{"formula": "orthorhombic CdHg2Se2Te", "sg": "Cmc21, no. 36", "xc": "MACE-MPA-0 (machine-learned potential)", "atomic volume [A^3/atom]": 32.8}
{"formula": "monoclinic TaW4Mo", "sg": "P21/m, no. 11", "case": "substitutional Ti on the Ta site, site fraction 1/4", "xc": "rev-vdW-DF2", "D(E) averaged from about 0.4 eV below to about 0.4 eV above E_F [states/eV per atom]": 0.434}
{"formula": "monoclinic MgCdIn4O8", "sg": "C2/m, no. 12", "case": "substitutional Ti on the In site (6-fold site), site fraction 1/8", "xc": "r2SCAN", "energy of substitution [eV]": -3.38}
{"formula": "trigonal KNaPH", "sg": "P3m1, no. 156", "xc": "PBEsol", "hole effective mass (harmonic mean over directions) [m_e]": 1.020, "Hill shear modulus [GPa]": 9.51, "isotropic Young's modulus in the Voigt–Reuss–Hill (VRH) scheme [GPa]": 24.36, "elastic stiffness constant C11 [GPa]": 46.47, "elastic stiffness constant C12 [GPa]": 19.00}
{"formula": "tetragonal Ba2Pd4ZnAs3", "sg": "P-4m2, no. 115", "xc": "optB88-vdW", "D(E) averaged from about 0.4 eV below to about 0.4 eV above E_F [states/eV per atom]": 0.501}
{"formula": "orthorhombic WAu5Zn2", "sg": "Fmmm, no. 69", "xc": "r2SCAN", "calculated bandgap [eV]": 0.00}
{"formula": "orthorhombic Hg4SSe2Te", "sg": "Pmm2, no. 25", "case": "substitutional I on the Se site, site fraction 1/8", "xc": "r2SCAN", "a-axis length [angstrom]": 4.443, "unit cell dimension b [angstrom]": 8.873, "cell parameter along the c axis [angstrom]": 6.253, "average distance from the impurity site to the 4 nearest atoms [angstrom]": 3.138, "ΔV/V (per-atom volumes) [%]": 2.834}
{"formula": "orthorhombic FeNi5", "sg": "Cmmm, no. 65", "xc": "PBEsol", "atomic volume [A^3/atom]": 10.5}
{"formula": "Li2CuSn2", "sg": "I41/amd", "xc": "r2SCAN", "E_form [eV/atom]": -0.32}
{"formula": "trigonal Zr3TiSeTe7", "sg": "P3m1, no. 156", "case": "neutral antisite Ti on the Te sublattice (site 2 of 7), 36-atom host supercell", "xc": "GAM", "D(E) averaged from about 0.4 eV below to about 0.4 eV above E_F [states/eV per atom]": 0.649}
{"formula": "(010) monoclinic SrLaCuSe3 surface", "sg": "P21/m, no. 11", "case": "film 6.2 angstroms in thickness", "xc": "r2SCAN", "IP [eV]": 4.31}
{"formula": "chalcopyrite CuGaS2", "case": "substitutional Se on the Ga site, x_Se = 10%", "xc": "r2SCAN", "net magnetic moment of the simulation cell (spin only) [μB]": 1, "maximum local spin moment [μB]": 0.194}
{"formula": "2H-TaSe2", "sg": "P63/mmc", "case": "Sb substituting for Se, 6.25% Sb", "xc": "MS0", "remark": "doubtful: the cells may differ in a second way, such as a distortion that only some of them made, so their differences needn't come from the stated change", "D(E) averaged from about 0.4 eV below to about 0.4 eV above E_F [states/eV per atom]": 0.636}
{"formula": "tetragonal AuCu2In", "sg": "I-4m2, no. 119", "case": "neutral Au vacancy, 36-atom host supercell", "xc": "HSE06", "D(E) averaged from about 0.4 eV below to about 0.4 eV above E_F [states/eV per atom]": 0.251}
{"formula": "orthorhombic MnFe4Co6Ge", "sg": "Imm2, no. 44", "xc": "PBEsol", "D(E) averaged from about 0.4 eV below to about 0.4 eV above E_F [states/eV per atom]": 0.764, "spin polarization P close to the Fermi level [%]": -40.77, "maximum local spin moment [μB]": 3.081, "energy of mixing ΔE_mix (reference states: Mn5Co6Ge and Fe5Co6Ge, both in space group Immm) [meV atom⁻¹]": 1.089}
{"formula": "LiH3SO", "sg": "C2/m", "xc": "MACE-MPA-0+D3(BJ) (machine-learned potential)", "highest phonon frequency at q = 0 for the cell used in the calculation [cm-1]": 3712}